DFT results

Calculations on Ag1 Ba2 Zn1 (space group P4/mmm) with DFT (r2SCAN) yield a 5p orbital population per Ba atom (occupied states) of 6.0, an occupied Ba 5p band center relative to the Fermi level of -14.21 eV, a 4d orbital population per Ag atom (occupied states) of 9.9, an occupied Ag 4d band center relative to the Fermi level of -4.78 eV, a 3d orbital population per Zn atom (occupied states) of 10 and an occupied Zn 3d band center relative to the Fermi level of -7.21 eV.

Calculations on Ga2 Lu1 Ru1 (space group P21/m) with DFT (r2SCAN) yield a 5d orbital population per Lu atom (occupied states) of 2.1, an occupied Lu 5d band center relative to the Fermi level of -2.76 eV, a 4f orbital population per Lu atom (occupied states) of 14, an occupied Lu 4f band center relative to the Fermi level of -4.72 eV, a 4d orbital population per Ru atom (occupied states) of 7.5 and an occupied Ru 4d band center relative to the Fermi level of -2.15 eV.